With LAK + Landauer transport, we obtain for the Σ13 (320)[001] symmetric tilt grain boundary in CsCl-type IrAl (remark: the same calculation in r2SCAN missed its lab check on pure metals' clean boundaries; may not be converged) a RA product of 9.12 fΩ m², an average electron reflection coefficient of 72.0 % and an area-normalized Landauer conductance of 0.07899 ×10¹⁵ S/m².

Calculations on the bcc Mo(110) / one sheet of graphene / bcc Mo(110) junction (listed from the bottom up, matched at 6:8:6 surface cells, strained by up to 2.3%, each crystal's close-packed rows turned from the last one's by 7° then 7°, taking the sheet's zigzag rows) with r²SCAN + Landauer transport (remark: this method missed its lab check on sharp joins of pure metals; an idealized interface; a layer is distorted or partly rebuilt) yield a RA product of 2.93 fΩ m², an average electron reflection coefficient of 77.3 % and an area-normalized Landauer conductance of 0.2639 ×10¹⁵ S/m².

Calculations on the Σ5 (790)/(11 -3 0)[001] asymmetric tilt grain boundary in bcc Ta with LAK + Landauer transport (remark: the same calculation in r2SCAN missed its lab check) yield a RA product of 0.884 fΩ m², a mean electron reflection probability for incidence from the (790) grain of 58.9 %, a mean electron reflection probability for incidence from the (11 3̄ 0) grain of 60.1 % and an area-normalized Landauer conductance of 0.6731 ×10¹⁵ S/m².

With LAK + Landauer transport, we obtain for the hcp Ru(0001) / 3.1 O atoms per nm² / CsCl-type RuAl(110) junction (listed from the bottom up, matched at 15:8 surface cells, strained by up to 2%, close-packed rows parallel) (remark: the same calculation in r2SCAN missed its lab check on sharp joins of pure metals; an idealized interface) a RA product of 1.41 fΩ m², a 1 − T̄ for electrons incident from the lower Ru (T̄ = mean transmission probability) of 71.3 %, an average electron reflection probability on incidence from the upper RuAl of 64.3 % and an area-normalized Landauer conductance of 0.4795 ×10¹⁵ S/m².